When alpha-quartz GeO2 in P3221 is calculated with GLLB-SC (remark: doubtful), the hole effective mass (harmonic mean over directions) is 5.125 m_e.